| formula | case | functional | remark | result |
|---|---|---|---|---|
| Si vacancy near the interface of a SiO2 layer on 4H-SiC(11-20) | 6.8 Å into the 4H-SiC from interface 1, at a site bonded to 4 C, Fermi level at the VBM of 4H-SiC, against Si | HISS | one site in one model; not checked against measurements | defect formation energy in charge state -1 9.98 eV; defect formation energy in charge state -2 12.93 eV; defect formation energy in charge state -3 16.23 eV; defect formation energy in charge state -4 20.07 eV |
| SiH_ads on iridium (100) | - | optB88-vdW//rev-vdW-DF2 | the same calculation in rev-vdW-DF2 missed its lab check | reaction energy of formation from gaseous SiH4 and gaseous H2 -2.81 eV |
| CH2CH2I adsorbed on (CH3)3CN-precovered Mo(110) with 2.9 (CH3)3CN per nm² | A = 1.75 nm² | rev-vdW-DF2 | this method missed its lab check on clean surfaces; an adsorbed state may be short-lived | E_f [CH4(g)/HI(g)/H2(g) reference] 0.81 eV |
| S replacing O near the interface of amorphous HfO2 on a single WS2 layer | 1.3 Å into the amorphous HfO2 from interface 1, at a site bonded to 3 Hf, Fermi level at the VBM of monolayer WS2, against orthorhombic S8 and O2 molecules | r2SCAN+rVV10 | one site in one model; not checked against measurements | defect formation energy in charge state +1 2.76 eV; defect formation energy in charge state 0 2.79 eV |
| surface-bound CH3N(CH2)CH3 on aluminum-terminated Ni2Al3(10-11) | - | optB88-vdW//rev-vdW-DF2 | the same calculation in rev-vdW-DF2 missed its lab check | E_f [CH4(g)/NH3(g)/H2(g) reference] 1.28 eV |
| HCOO adsorbed on Rh(111) precovered with 1.3 hfac per nm² | 1.57 nm² cell, hfac: hexafluoroacetylacetonate | r2SCAN+rVV10//rev-vdW-DF2 | the same calculation in rev-vdW-DF2 missed its lab check on clean surfaces; the slab's lower magnetic state isn't used | E_f [H2O(g)/CH4(g)/H2(g) reference] 1.04 eV |
| dmap adsorbed on Al/Cu-terminated θ-CuAl2(101) | dmap: 1-dimethylamino-2-propoxide | rev-vdW-DF2 | this method missed its lab check | formation energy relative to CH4(g), H2O(g), NH3(g) and H2(g) 2.39 eV |
| hydrogen interstitial (H_i) in amorphous In-Sb oxide with In:Sb = 5:1 | averaged over sites, EF = CBM, ½H2 reference | DD-PBE0 | a learned potential made the glass; not checked against measurements; some of its traps are shallow in r2SCAN, and may ionise in a larger cell | formation energy in charge state -1 0.21 eV |
| interstitial O2 in a-InGaZnO with In:Ga:Zn = 3:1:1 | relative to O2 gas with EF at the conduction band minimum, for a void-adjacent site whose q = 0 configuration is triplet O2 with neither O metal-bound | HSE06 | a learned potential made the glass; not checked against measurements, and a related check on crystals missed; without dispersion; one site in one model; includes a lasting rearrangement of the glass | formation energy in charge state -2 0.14 eV |
| V_Al near the SiO2/Al0.25Ga0.75N interface on the polar faces of Al0.25Ga0.75N | 3.9 Å into the Al0.25Ga0.75N from interface 2, the N face, (000-1), of Al0.25Ga0.75N against SiO2, at a site bonded to 4 N, Fermi level at the VBM of Al0.25Ga0.75N, against fcc Al | r2SCAN | one site in one model; not converged with the cell's size; an unsure charge correction; not checked against measurements | defect formation energy in charge state -3 13.28 eV |
| substitutional Cl on the O site in amorphous In-Ga-O (In:Ga = 1:5) | relative to half a molecule each of Cl2 and O2, electron chemical potential at the CBM, O site originally bonded to Ga at 1.83, 1.95 and 1.95 Å | HSE06 (relaxed in HSE06) | a learned potential made the glass; not checked against measurements; one site in one model; includes a lasting rearrangement of the glass | formation energy in charge state +1 2.08 eV |
| Ru(chd)(CO)2 adsorbed on Al/Ru-terminated RuAl(110) | chd: 1,3-cyclohexadiene | r2SCAN+rVV10//rev-vdW-DF2 | the same calculation in rev-vdW-DF2 missed its lab check; the slab's lower magnetic state isn't used | E_form using solid Ru and CH4, H2O and H2 gases as references 8.06 eV |